At the r2SCAN with HSE06 band edges level, Li on Sr's site in SrZnF4 (I41/a) shows an unpaired-spin count for q = +1 of 0.00, an unpaired-spin count for q = 0 of 1 and an unpaired-spin count for q = -1 of 0.00. At the r2SCAN with HSE06 band edges level, V<sub>O</sub> in barium zinc molybdenum oxide (Ba<sub>2</sub>ZnMoO<sub>6</sub>) (No. 225) (remark: further charges may be stable) shows an unpaired-spin count for q = +2 of 0.00 and an unpaired-spin count for q = +1 of 1. At the r2SCAN with HSE06 band edges level, P<sub>In</sub> in calcium indium phosphide (Ca<sub>3</sub>InP<sub>3</sub>) (No. 62) (remark: further charges may be stable) shows an unpaired-spin count for q = +2 of 0.00, an unpaired-spin count for q = 0 of 0.00, an unpaired-spin count for q = -1 of 1 and an unpaired-spin count for q = -2 of 0.00. According to r2SCAN with HSE06 band edges, V<sub>Sc</sub> in potassium scandium oxide (KScO<sub>2</sub>) (No. 166) has an unpaired-spin count for q = -2 of 1 and an unpaired-spin count for q = -3 of 0.00.